compound  case  method  remark  Bader net charge of the atoms supplied by the gas, at the transition state [e]  q_Bader of the atoms that came from the gas, with the products adsorbed [e]
bare anatase TiO2(101)  reaction Si2Cl6 → SiCl3* + SiCl3* (dissociative adsorption; SiCl3 = trichlorosilyl), 1.16 nm² cell  r2SCAN+rVV10  charges from the smooth valence density  0.25  0.43